L12 FePt3 (+1.6% (001) biaxial strain, out-of-plane dimension fixed) was studied in DFT-PBEsol (remark: not the ground state), where its frequency of the lowest Γ-point optical mode (negative values denote imaginary frequencies) equals 97.29 cm^-1.
rhombohedral Ba2CuAl [R3m] was studied in rev-vdW-DF2, where its formation enthalpy equals -0.1 eV atom⁻¹.
Within DFT-HSE06, LiAgO2 [Pmna] is found to have a calculated electronic band gap of 2.2 eV.
Within AM05, trigonal Cd4Zn2Se5Te [P3m1] (under an applied pressure of 0.5 GPa) (remark: doubtful: the gap is so narrow that the bands may be crossed or inverted) is found to have a calculated electronic band gap of 0.0 eV.
CsSnTe3 [P-1] was studied in DFT (LDA), where its average volume per atom equals 39 A^3/atom.
WVMo2S8 [P-6m2] (on the lattice of WHfMo2S8) was studied in r2SCAN+D3(BJ), where its frequency of the lowest Γ-point optical mode (negative values denote imaginary frequencies) equals 18.21 cm^-1.
tetragonal SrZn2SiAs [I4mm] was studied in DFT-HSE06, where its calculated electronic band gap equals 0.0 eV.
Within TPSS, Pb5S2Te3 [C2/m] is found to have a hole effective mass (harmonic mean over directions) of 0.141 m₀.
Within HSE06+D3, orthorhombic ordered BiSBr0.5I0.5 [Pmm2] is found to have a calculated electronic band gap of 2.0 eV.
cubic Rb2NbMnF6 [Fm-3m] was studied in DFT-HSE06, where its average volume per atom equals 16 A^3/atom.
rhombohedral ordered BaSr0.5Ca0.5BiBr [R3m] was studied in DFT-r2SCAN, where its theoretical density equals 4.936 g/cm³, its nearest-neighbor distance averaged over all atoms equals 3.285 Å, its lattice parameter a equals 5.400 Å, its c lattice constant equals 39.17 Å, its average nearest-neighbor distance around Ca (CN = 4) equals 3.298 Å and its average nearest-neighbor distance around Sr (CN = 4) equals 3.298 Å.
In2C3 [C2/m] was studied in DFT-HSE06, where its frequency of the lowest Γ-point optical mode (negative values denote imaginary frequencies) equals -96.05 cm^-1.
monoclinic TiSnSe4 [C2/m] was studied in rVV10, where its electronic density of states near the Fermi level (within about 0.2 eV) equals 0.398 states/eV per atom, its G_VRH equals 15.28 GPa, its modulus of elasticity (Hill average) equals 40.33 GPa and its Poisson's ratio from the Hill-averaged bulk and shear moduli equals 0.320.
Ge3Se4O2 [P1] (+2.4% biaxial strain in the (010) plane) was studied in evGW0@PBEsol, where its calculated smallest valence-to-conduction band gap at the same k-point equals 2.638 eV.
Within DFT (LDA), Ba3PtO4 [I4/mmm] (+1% biaxial strain in the (001) plane, other dimensions held) (remark: without LO-TO splitting) is found to have a highest Γ-point phonon frequency of 626 cm^-1.
orthorhombic Sc2HfSe4 [Cmmm] was studied in DFT-r2SCAN, where its average volume per atom equals 22 A^3/atom.
rhombohedral Na3ZnF6 [R3] was studied in r2SCAN+SOC, where its average volume per atom equals 13 A^3/atom.
rhombohedral Na2ScO6Cl [R-3] was studied in GW (G₀W₀@HSE06), where its calculated smallest valence-to-conduction band gap at the same k-point equals 4.418 eV.
Within DFT-PBEsol, tetragonal ScRu2Si2 [I4/mmm] (remark: doubtful: it relaxed to a cell whose proportions differ from the given one's by over 8%) is found to have an average volume per atom of 15 A^3/atom.
Within HSEsol, Mo2W7 [P-3m1] (on the lattice of Ti2W7) is found to have a calculated electronic band gap of 0.0 eV.
triclinic ordered TaAs1.25P0.75 [P1] was studied in DFT-r2SCAN, where its avg. NN distance (As) equals 2.538 Å.
tetragonal ordered LiMg0.5Zn0.5Sb [P-4m2] was studied in DFT-PBEsol (remark: without LO-TO splitting), where its highest Γ-point phonon frequency equals 348 cm^-1.
ZnV2Ga4 [I4/mmm] (on the lattice of MgV2Ga4) was studied in DFT-PBEsol, where its electronic density of states near the Fermi level (within about 0.2 eV) equals 0.486 states/eV per atom.
Within DFT-r2SCAN, triclinic ordered IrSn0.5Ge0.5Te4 [P-1] is found to have an average volume per atom of 28 A^3/atom.
Within vdW-DF3-opt2, trigonal Na2ZrF6 [P-31m] is found to have a formation enthalpy of -3.5 eV atom⁻¹.
orthorhombic ordered BaSe0.25S0.5Te0.25 [Pmmm] (+1.5% uniaxial strain parallel to [001]) was studied in DFT-r2SCAN, where its frequency of the lowest Γ-point optical mode (negative values denote imaginary frequencies) equals 39.00 cm^-1, its mean high-frequency relative permittivity equals 4.723 and its isotropically averaged refractive index n(λ → ∞) equals 2.173.
Within DFT-HSE06, tetragonal Cd3TiRh4 [P4/mmm] is found to have a frequency of the lowest Γ-point optical mode (negative values denote imaginary frequencies) of 68.50 cm^-1.
monoclinic MgBi2F8 [C2/m] was studied in SevenNet-l3i5 (machine-learned potential) (remark: without LO-TO splitting), where its highest Γ-point phonon frequency equals 525 cm^-1.
Cs2SiAs2 [Ibam] was studied in r2SCANh, where its calculated electronic band gap equals 1.9 eV.
Within DFT-HSE06, monoclinic NaO2Cl [C2/c] is found to have a formation enthalpy of -0.6 eV atom⁻¹. Measurements on it find a formation enthalpy of -307.02 kJ/mol (298 K).
La2MgCd [P4/mmm] was studied in PET-OMat-S (machine-learned potential), where its G_VRH equals 14.36 GPa, its modulus of elasticity (Hill average) equals 38.13 GPa, its second-order elastic constant C11 equals 43.39 GPa, its second-order elastic constant C12 equals 34.90 GPa, its second-order elastic constant C13 equals 33.91 GPa and its second-order elastic constant C33 equals 40.14 GPa.
cubic Ca2PdAu [Fm-3m] was studied in DFT-PBEsol, where its electronic density of states near the Fermi level (within about 0.2 eV) equals 0.474 states/eV per atom, its average Fermi velocity equals 6.689 10⁵ m/s, its G_VRH equals 25.68 GPa, its modulus of elasticity (Hill average) equals 67.39 GPa, its second-order elastic constant C11 equals 87.70 GPa and its second-order elastic constant C12 equals 45.76 GPa.